Simulation summary

Within PBEsol, Ba2InP2 in Cmc2_1 (+1% (001) biaxial strain) is found to have a ΔE vs. the undeformed cell of 0.844 meV atom⁻¹ and an avg. in-plane stress (+ = tension) of 0.465 GPa.

Bi2Se2Te in R3m ((0001)-plane biaxial strain: +3%, cell clamped out of plane) was studied in GFN1-xTB (tight binding), where its ΔE vs. the undeformed cell equals 15.99 meV atom⁻¹ and its avg. in-plane stress (+ = tension) equals 2.892 GPa.

Within PBEsol, delafossite copper gallium oxide (+1.12% [1-100]/[0001] shear strain) is found to have a ΔE vs. the undeformed cell of 0.129 meV atom⁻¹ and a shear stress of 0.342 GPa.

brownmillerite Sr2Fe2O5 in Pbcm (uniaxially strained by +1.6% along [010]) was studied in SevenNet-0 (machine-learned potential), where its ΔE vs. the undeformed cell equals 1.192 meV atom⁻¹ and its longitudinal stress in uniaxial tension (+) or compression (−) equals 1.689 GPa.

Within PET-MAD-S 1.6 (machine-learned potential), BaBi2HfO6 in R3 (+1.5% [0001]/[1-100] shear strain) is found to have a ΔE vs. the undeformed cell of 0.175 meV atom⁻¹ and a shear stress of 0.254 GPa.

Within MACE-MPA-0 (machine-learned potential), VCr2Mn3 in P4/mmm (+3.38% [001]/[110] shear strain) is found to have a ΔE vs. the undeformed cell of 3.468 meV atom⁻¹ and a shear stress of 2.801 GPa.

Sc2CoAs in Amm2 (+1.2% (010) biaxial strain) was studied in MACE-MPA-0 (machine-learned potential), where its ΔE vs. the undeformed cell equals 2.598 meV atom⁻¹ and its avg. in-plane stress (+ = tension) equals 1.973 GPa.

Ir3Si in I4/mcm (-2% (110) biaxial strain) was studied in PET-MAD-S 1.6 (machine-learned potential), where its ΔE vs. the undeformed cell equals 18.92 meV atom⁻¹ and its avg. in-plane stress (+ = tension) equals -11.29 GPa.

Within r2SCAN, RbYIn2Br6 in R3 (-1.6% (10-10) biaxial strain) is found to have a ΔE vs. the undeformed cell of 0.226 meV atom⁻¹ and an avg. in-plane stress (+ = tension) of -0.049 GPa.

Within r2SCAN+D3(BJ), C6N6O3 in P2_1 ((001)-plane biaxial strain: +2.25%, cell clamped out of plane) is found to have a ΔE vs. the undeformed cell of 0.870 meV atom⁻¹ and an avg. in-plane stress (+ = tension) of 0.470 GPa.

Within HSE12, AgCu2In5 in Cm (-2.4% biaxial strain in the (001) plane) (remark: doubtful) is found to have a ΔE vs. the undeformed cell of 6.821 meV atom⁻¹.

Within MACE-MPA-0 (machine-learned potential), Fe2Co9Pd in P3m1 (uniaxially strained by +2% along [0001]) is found to have a ΔE vs. the undeformed cell of 3.936 meV atom⁻¹ and a longitudinal stress in uniaxial tension (+) or compression (−) of 5.331 GPa.

Within PET-MAD-S 1.6 (machine-learned potential), Pb3MoO6 in C2/m (-1% (001) biaxial strain) is found to have a ΔE vs. the undeformed cell of 1.209 meV atom⁻¹ and an avg. in-plane stress (+ = tension) of -1.297 GPa.

Within PET-OMat-S (machine-learned potential), AgCuAu2Sn2 in Immm (+2% uniaxial strain along [100]) is found to have a ΔE vs. the undeformed cell of 1.101 meV atom⁻¹ and a longitudinal stress in uniaxial tension (+) or compression (−) of 0.802 GPa.

hcp Ni in P63/mmc (+3% uniaxial strain along [0001], other dimensions held) was studied in MEAM (force field), where its ΔE vs. the undeformed cell equals 10.48 meV atom⁻¹ and its longitudinal stress in uniaxial tension (+) or compression (−) equals 9.861 GPa.

rutile-type tantalum dioxide (uniaxially strained by +2.25% along [100]) was studied in PET-MAD-S 1.6 (machine-learned potential), where its ΔE vs. the undeformed cell equals 2.867 meV atom⁻¹ and its longitudinal stress in uniaxial tension (+) or compression (−) equals 3.463 GPa.